Within SevenNet-l3i5 (machine-learned potential), TiTaCu [P4/nmm] is found to have a Voigt–Reuss–Hill shear modulus of 33.90 GPa, an E_Hill of 95.29 GPa, a C11 of 184.3 GPa, a C12 of 151.8 GPa, a C13 of 160.8 GPa and a C33 of 209.5 GPa.
ordered Ta₂.₅Nb₂.₅Ru [P2/c] (superlattice period 2 + 2) was studied in PET-OMAD-S (machine-learned potential), where its Voigt–Reuss–Hill shear modulus equals 59.44 GPa, its E_Hill equals 161.3 GPa, its Poisson's ratio νH in the Hill approximation equals 0.357, its speed of sound (longitudinal, polycrystalline) equals 4.552 km s⁻¹, its isotropic aggregate VS equals 2.146 km s⁻¹ and its Debye characteristic temperature from elastic data equals 280.5 K.
Within CHGNet 0.3.0 (machine-learned potential), wurtzite MgS [P6₃mc] is found to have a Voigt–Reuss–Hill shear modulus of 13.78 GPa, an E_Hill of 37.31 GPa, a C11 of 56.65 GPa, a C12 of 37.03 GPa, a C13 of 30.58 GPa and a C33 of 72.90 GPa.
Ir₂Co₂SiGe [P4mm] (superlattice period 1 + 1) was studied in PET-OMat-S (machine-learned potential), where its Voigt–Reuss–Hill shear modulus equals 59.32 GPa, its E_Hill equals 163.4 GPa, its highest Γ-point phonon frequency of the simulation cell equals 431.4 1/cm, its Poisson's ratio νH in the Hill approximation equals 0.378, its speed of sound (longitudinal, polycrystalline) equals 4.864 km s⁻¹ and its isotropic aggregate VS equals 2.156 km s⁻¹.
CsNaZn₂As₂ [P4mm] was studied in PET-OMat-S (machine-learned potential), where its Voigt–Reuss–Hill shear modulus equals 11.96 GPa, its E_Hill equals 30.66 GPa, its C11 equals 62.69 GPa, its C12 equals 14.62 GPa, its C13 equals 10.37 GPa and its C33 equals 29.22 GPa.
Within PET-MAD-S 1.6 (machine-learned potential), Zr4Ta2BiSb [P4/mmm] (1 + 1 superlattice) is found to have a Voigt–Reuss–Hill shear modulus of 48.42 GPa, an E_Hill of 126.1 GPa, a C11 of 172.1 GPa, a C12 of 83.45 GPa, a C13 of 75.14 GPa and a C33 of 150.6 GPa.
LiTlBr₂Cl₂ [Cm] (superlattice period 1 + 1) was studied in PET-OMat-S+D3(BJ) (machine-learned potential), where its Voigt–Reuss–Hill shear modulus equals 8.69 GPa, its E_Hill equals 22.28 GPa, its highest Γ-point phonon frequency of the simulation cell equals 279.3 1/cm and its Poisson's ratio νH in the Hill approximation equals 0.283.
Within PET-OMat-S (machine-learned potential), Zr₄Co₄NiPd [Pmmm] (superlattice period 1 + 1) is found to have a Voigt–Reuss–Hill shear modulus of 34.40 GPa, an E_Hill of 96.01 GPa, a Poisson's ratio νH in the Hill approximation of 0.396, a speed of sound (longitudinal, polycrystalline) of 4.947 km s⁻¹, an isotropic aggregate VS of 2.057 km s⁻¹ and a Debye characteristic temperature from elastic data of 277.0 K.
Within r2SCAN, CsRbCaMgSb₂ [Pm] (superlattice period 2 + 2) is found to have a Voigt–Reuss–Hill shear modulus of 11.10 GPa, an E_Hill of 28.13 GPa, a Poisson's ratio νH in the Hill approximation of 0.267, a speed of sound (longitudinal, polycrystalline) of 3.054 km s⁻¹, an isotropic aggregate VS of 1.722 km s⁻¹ and a Debye characteristic temperature from elastic data of 168.3 K.
PtInSi [P4/nmm] was studied in SevenNet-l3i5 (machine-learned potential), where its Voigt–Reuss–Hill shear modulus equals 12.55 GPa, its E_Hill equals 36.03 GPa, its C11 equals 128.2 GPa, its C12 equals 73.40 GPa, its C13 equals 81.49 GPa and its C33 equals 114.8 GPa.
Within PET-OMat-S (machine-learned potential), Ti₄Sn₂CP [P-3m1] (superlattice period 1 + 1) is found to have a Voigt–Reuss–Hill shear modulus of 69.12 GPa, an E_Hill of 173.9 GPa, a highest Γ-point phonon frequency of the simulation cell of 554.7 1/cm, a Poisson's ratio νH in the Hill approximation of 0.258, a speed of sound (longitudinal, polycrystalline) of 5.978 km s⁻¹ and an isotropic aggregate VS of 3.416 km s⁻¹.
Within PET-OMat-S (machine-learned potential), Sr₄RhAu [P4/mmm] (superlattice period 1 + 1) is found to have a Voigt–Reuss–Hill shear modulus of 9.63 GPa, an E_Hill of 25.94 GPa, a Poisson's ratio νH in the Hill approximation of 0.347, a speed of sound (longitudinal, polycrystalline) of 2.844 km s⁻¹, an isotropic aggregate VS of 1.375 km s⁻¹ and a Debye characteristic temperature from elastic data of 140.2 K.
Co₂PtCu₃ [Amm2] was studied in SevenNet-0 (machine-learned potential), where its Voigt–Reuss–Hill shear modulus equals 46.58 GPa, its E_Hill equals 127.3 GPa, its highest Γ-point phonon frequency of the simulation cell equals 226.0 1/cm, its Poisson's ratio νH in the Hill approximation equals 0.366, its speed of sound (longitudinal, polycrystalline) equals 4.453 km s⁻¹ and its isotropic aggregate VS equals 2.045 km s⁻¹.
Within MACE-MPA-0 (machine-learned potential), TaPd₃ [Pmmn] is found to have a Voigt–Reuss–Hill shear modulus of 75.09 GPa, an E_Hill of 200.3 GPa, a highest Γ-point phonon frequency of the simulation cell of 197.3 1/cm, a Poisson's ratio νH in the Hill approximation of 0.333, a speed of sound (longitudinal, polycrystalline) of 4.739 km s⁻¹ and an isotropic aggregate VS of 2.369 km s⁻¹.
Cd₅Y [Cmmm] was studied in PET-OMat-S (machine-learned potential), where its Voigt–Reuss–Hill shear modulus equals 14.29 GPa, its E_Hill equals 39.10 GPa, its highest Γ-point phonon frequency of the simulation cell equals 147.6 1/cm, its Poisson's ratio νH in the Hill approximation equals 0.369, its speed of sound (longitudinal, polycrystalline) equals 3.002 km s⁻¹ and its isotropic aggregate VS equals 1.370 km s⁻¹.
Mo₂B₃ [Cmcm] was studied in MACE-MPA-0 (machine-learned potential), where its Voigt–Reuss–Hill shear modulus equals 190.1 GPa, its E_Hill equals 478.9 GPa, its highest Γ-point phonon frequency of the simulation cell equals 776.6 1/cm, its Poisson's ratio νH in the Hill approximation equals 0.260, its speed of sound (longitudinal, polycrystalline) equals 8.607 km s⁻¹ and its isotropic aggregate VS equals 4.903 km s⁻¹.